Computed values

| formula | space group | theory | remark | result |
|---|---|---|---|---|
| Na₂ThP₂O₈ | C2/c | r²SCAN | - | rate of change of the band gap with pressure 6.7 meV/GPa; calculated volume deformation potential of the band gap aV -0.35 eV; calculated logarithmic volume derivative of the minimum direct bandgap -0.27 eV; bulk modulus under hydrostatic loading 52.6 GPa |
| hexagonal AlPdY | - | r²SCAN | - | λ_dip (reflectance) 460 nm; reflectance at the local minimum of the reflection spectrum 44 % |
| K8Tl11 | R-3c | r²SCAN | - | E_f -0.20 eV per atom |
| La4AsSeS2 | P2/m | r2SCAN+rVV10 | - | elastic shear modulus 43.6 GPa; E 111 GPa; Poisson's coefficient ν 0.27; crystallographic density Dx 5.95 g cm⁻³; bulk modulus under hydrostatic loading 79.8 GPa; Ranganathan–Ostoja-Starzewski anisotropy index 1.8 |
| ScSr₈ | I4/mmm | r²SCAN | - | Sc 3d electron count per atom (filled states) 1.7; normalized first moment of the occupied Sc 3d projected density of states about EF -0.40 eV |
| Ca2Ir4Ga3Al | P-4m2 | r²SCAN | - | mean Bader atomic volume of calcium 13.2 Å^3; mean Bader atomic volume of iridium 26.6 Å^3; mean Bader atomic volume of gallium 13.8 Å^3; mean Bader atomic volume of aluminum 6.9 Å^3 |
| SnInSc₄N | Cmcm | r²SCAN | - | stiffness coefficient c11 192 GPa; stiffness coefficient c12 37.1 GPa; stiffness coefficient c13 38.0 GPa; stiffness coefficient c22 171 GPa; stiffness coefficient c23 37.1 GPa; stiffness coefficient c33 192 GPa |
| MgCaBa | Imma | r²SCAN | - | saturation magnetic polarisation Js 0.001 T; spin polarization at EF 13 % |
| Ir₂NiFe₄ | C2/c | r²SCAN | - | smallest iron–iron separation d_min 2.42 Å; shortest Fe–Ni distance 2.47 Å; shortest Fe–Ir distance 2.56 Å |
| Pd₂LaSbAs | P4/nmm | r²SCAN | - | ⟨q_Bader⟩(La) 1.63 e; ⟨q_Bader⟩(Pd) -0.56 e; ⟨q_Bader⟩(Sb) -0.15 e; ⟨q_Bader⟩(As) -0.37 e |
| ZnNaK₂F₆ | Fm3̄m | r²SCAN | - | saturation magnetic polarisation Js 0.083 T; spin polarization at EF -100 % |
| Zn₅Cu₂Ca | Immm | r²SCAN | - | ρλ product along the least favorable axis 11.0 ×10⁻¹⁶ Ω m² |
| NiIn(BO3)2 | P-1 | r2SCAN+U | - | splitting between the top valence band and the next same-spin band 0.27 eV |
| Ga₈Fe₄Sc | I4/mmm | r²SCAN | - | mean atomic volume 14.4 Å³/atom |
| CrTi4Se8 | C2/m | r²SCAN | - | Fermi-level density of states 0.37 per eV per atom |
| Sc6CS2 | P21/c | r²SCAN | - | stiffness coefficient c44 60.5 GPa; stiffness coefficient c55 52.4 GPa; stiffness coefficient c66 51.7 GPa; stiffness coefficient c15 -3.7 GPa; stiffness coefficient c25 8.4 GPa; stiffness coefficient c35 -17.9 GPa |
| IrPuRbO₆ | C2/m | r²SCAN | - | magnetic moment at the Ir site -0.36 μB |
| GaSc₄AsTe₂ | P2/m | r²SCAN | - | mean atomic volume 23.2 Å³/atom |
| Al₂SeSCl₂ | Cm | r2SCAN+rVV10 shifted to the HSE06 gap | - | long-wavelength limit of the optical refractive index n∞ 1.95; high-frequency relative permittivity 3.79; real part of the complex refractive index at 589 nm 1.99; birefringence in the long-wavelength limit 0.067; Δn(589 nm) 0.079; Abbe number 29 |
| Sn₃In₁₃ | Amm2 | r²SCAN | - | density of states at the Fermi level with spin-orbit coupling 0.45 per eV per atom |
| ZnAgSrSi₂ | I4̄m2 | r²SCAN | metallic, and in good metals electrons carry most of the heat | κel at 300 K from the Wiedemann–Franz relation 53 W/mK; B/G 1.47; compressional wave velocity 5.18 km/s; S-wave velocity VS 3.10 km/s; average sound velocity 3.43 km/s; Debye temperature (ΘD) 379 K; minimum lattice thermal conductivity κ_min 0.87 W/mK |
| BaSrSe₂O₈ | R3̄ | r²SCAN | - | B/G 2.32; compressional wave velocity 3.99 km/s; S-wave velocity VS 2.09 km/s; average sound velocity 2.33 km/s; Debye temperature (ΘD) 277 K; minimum lattice thermal conductivity κ_min 0.72 W/mK |
| Am₂O₂S | P3̄m1 | HSE | - | calculated electronic band gap 1.59 eV |
| Ce₃LiRb₄Se₈ | R3̄m | r2SCAN+rVV10 | - | Ce-5d N(EF) per eV per Ce atom 0.005; Ce-4f N(EF) per eV per Ce atom 4.89; Se-4p N(EF) per eV per Se atom 0.004 |